Calculated properties

| compound | system | theory | remark | result |
|---|---|---|---|---|
| amorphous SiBCN with 8% H (modelled as Si28B24N54C8H10) | one Ne atom, at one cell's lowest site, centred 3 Å from the nearest atom of the undisturbed glass, closest contact Ne to H 3.00 Å | rev-vdW-DF2 on r²SCAN+rVV10 geometries | not checked against measurements; the glass is a bond-switching model | energy of solution from the gas phase (negative if energetically favourable) -0.13 eV |
| GaP(001) 2×2 surface under H coverage | reaction Ga(CH3)3(g) + H* → Ga(CH3)2* + CH4(g) (exchange with a surface group; the molecule's C atom bonds to the surface group's H atom, and the rest of the molecule stays on the surface) at a surface P atom, one H per dimer, 1.18 nm² cell | r²SCAN+rVV10 | not checked against measurements | surface reaction barrier from the adsorbed reactant, E_act 1.12 eV; ETS relative to separated reactants 0.22 eV; reverse activation energy from the adsorbed products 1.22 eV; maximum uphill energy along the full pathway through desorption, from any state to any later one 1.12 eV |